{"compound": "Na2Li2SrP2 (11-20)", "space_group": "No. 166", "system": "11.1 Å film", "method": "hybrid DFT (HSE06)", "CBM depth below vacuum [eV]": 2.34}
{"compound": "ZrSe2Br2", "space_group": "P-1", "system": "sheet, 1 layer", "method": "rVV10", "CBM depth below vacuum [eV]": 4.54}
{"compound": "silicon ditelluride (SiTe2)", "space_group": "No. 14", "system": "ultrathin sheet, 1 layer", "method": "mTASK", "CBM depth below vacuum [eV]": 2.75}
{"compound": "BaYAgSe3 (110)", "space_group": "No. 63", "system": "4.0 Å film", "method": "r2SCAN+rVV10", "CBM depth below vacuum [eV]": 3.46}
{"compound": "sodium carbide (NaC)", "space_group": "No. 71", "system": "(010) slab, 13.5 Å film", "method": "hybrid DFT (HSE06)", "CBM depth below vacuum [eV]": 1.67}
{"compound": "AuInTe2 (001)", "space_group": "No. 121", "system": "13.8 Å film", "method": "DFT (r2SCAN)", "CBM depth below vacuum [eV]": 4.17}
{"compound": "Fr2Tl3I5 (010)", "space_group": "No. 12", "system": "5.1 Å film", "method": "hybrid DFT (HSE06)", "CBM depth below vacuum [eV]": 1.64}
{"compound": "MgHgZn2S4 (11-20)", "space_group": "No. 160", "system": "3.9 Å film", "method": "DFT (PBEsol)", "CBM depth below vacuum [eV]": 3.63}